BiSc16Ge15O56 (R-3m) | r2SCAN | volume 10.3 Å³ per atom